Calculated properties

r²SCAN gives Fe$_3$Co$_3$Pt$_2$ [Fmmm, No. 69] (-2.25% biaxial strain in the (010) plane) (remark: doubtful: it relaxed to a cell whose proportions differ from the given one's by over 8%) an electronic density of states near the Fermi level (within about 0.2 eV) of 0.595 states/eV per atom, a spin polarization near the Fermi level of -60.23 %, a largest on-site spin moment of 3.200 μB, an energy relative to the unstrained structure of 11.85 meV per atom and an average of the two in-plane principal stresses (tension taken as positive) of -7.269 GPa.
MS2 predicts that Zn$_2$SSe [Cm, No. 8] (-0.5% uniaxial strain along [100]) has an orientationally averaged effective hole mass (harmonic average) of 0.386 m_0.
HSE06+BSE predicts that monoclinic In$_2$Ge$_2$O$_7$ (+3% shear strain between [001] and [010]) has a refractive index at λ = 589 nm from the Bethe–Salpeter equation of 1.955.
SCAN predicts that Hf2CSe [P63/mmc] has a volume per atom of 16 Å3/atom.